DFT results

tetragonal Nb3Si2 in P4/mbm, (100) in-plane biaxial strain of +1.6%, no out-of-plane cell relaxation by MACE-MPA-0 (machine-learned potential) → elastic strain energy 11.35 meV per atom, mean in-plane stress σ_∥ (positive = tensile) 6.820 GPa
TiMoSe2Te2 in P3m1, +2.4% biaxial strain in the (0001) plane by r2SCAN+rVV10 → elastic strain energy 12.95 meV per atom, mean in-plane stress σ_∥ (positive = tensile) 3.577 GPa
tetragonal Zn2CuMgSe4 in I-42m, +1% strain applied along the [100] axis by r2SCAN → elastic strain energy 0.176 meV per atom, axial stress under uniaxial loading (tensile positive) 0.219 GPa
trigonal Ga2NSb in P3m1, +4.5% shear, axes [1-100] and [0001] by PBEsol (remark: doubtful) → elastic strain energy 0.939 meV per atom
Cd2LaRh in Cmcm, +3% uniaxial strain along [010], other dimensions held by PET-OMAD-S (machine-learned potential) (remark: doubtful: it relaxed to a cell whose proportions differ from the given one's by over 8%) → elastic strain energy 7.806 meV per atom, axial stress under uniaxial loading (tensile positive) 3.575 GPa
rhombohedral FeMn3Hf2 in R-3m, (10-10) in-plane biaxial strain of +2.25%, no out-of-plane cell relaxation by PBEsol (remark: doubtful) → elastic strain energy 19.30 meV per atom
FePtNi4 in C2/m, +3.6% shear strain between [001] and [010] by PET-OMat-S (machine-learned potential) → elastic strain energy 6.226 meV per atom, shearing stress (τ) 4.693 GPa
tetragonal WCu2MgN4 in I-42m, +1.5% strain applied along the [100] axis by PET-MAD-S 1.6 (machine-learned potential) → elastic strain energy 0.887 meV per atom, axial stress under uniaxial loading (tensile positive) 1.527 GPa
trigonal CuNi2Co7 in P3m1, -3.6% axial strain along [0001] at fixed cross-section by EAM (force field) → elastic strain energy 15.46 meV per atom, axial stress under uniaxial loading (tensile positive) -12.71 GPa
orthorhombic CuBaO2 in Cmmm, +1.6% strain applied along the [010] axis by PET-MAD-S 1.6 (machine-learned potential) → elastic strain energy 2.629 meV per atom, axial stress under uniaxial loading (tensile positive) 3.420 GPa
orthorhombic Ni4ZrHf2Si4 in Immm, -1% strain applied along the [001] axis by MACE-MPA-0 (machine-learned potential) → elastic strain energy 1.440 meV per atom, axial stress under uniaxial loading (tensile positive) -3.268 GPa
zincblende BN, +3.6% shear, axes [110] and [001] by GFN1-xTB (tight binding) → elastic strain energy 10.31 meV per atom, shearing stress (τ) 15.60 GPa